Computed values

1. a-InGaZnO₄ obtained at a quenching rate of 3 K ps⁻¹, O atom (bonded to 1 Ga and 2 Zn; 2.99 Å from the defect) at an O vacancy (charge 0; the missing O was bonded to 1 Ga and 3 Zn; nearest metals Ga at 1.6 Å, Zn at 1.8 Å, Zn at 1.8 Å, Zn at 3.1 Å and Ga at 3.4 Å): r2SCAN (remark: not checked against measurements; a learned potential made the glass; with the core hole its sign may differ) initial-state chemical shift of the O 1s binding energy from its mean in the defect-free film 0.10 eV, initial-state O 1s core-level binding energy shift relative to the same atom in the defect-free structure 0.22 eV